amorphous InGaZnO4 of low density (5.24 g/cm³), O atom (neighbours Zn at 1.88 Å (which has 3 O), Zn at 2.00 Å (4 O), Zn at 2.03 Å (4 O), Zn at 2.06 Å (5 O)), defect-free, quenched sample 5, 1 eV broadening, energy scale calibrated to ZnO's measured peak
functional: r2SCAN with a full core hole
remark: such values missed their lab check; a learned potential made the glass
oxygen K-edge photoabsorption onset (defined by σ reaching 0.25 Mb): 531.76 eV
absorption-weighted mean photon energy ⟨E⟩ at the O K edge from 528 to 548 eV: 538.50 eV
position of the 1st of 4 absorption peaks at the O K edge: 534.2 eV
O K-edge NEXAFS peak energy (2nd peak out of 4): 537.4 eV
position of the 3rd of 4 oxygen K-edge X-ray absorption peaks: 539.3 eV
location of the 4th of 4 maxima in the O K-edge absorption cross-section: 544.0 eV